formula  symmetry  theory  remark  adsorption energy of H less that of N by r2SCAN [eV]
Ta$_{5}$GeSi$_{2}$  I4/mcm  r2SCAN  +2.19 eV on another face  1.76
Nb-Sn compound NbSn  P2$_{1}$3  r2SCAN  +1.22 eV on another face  0.331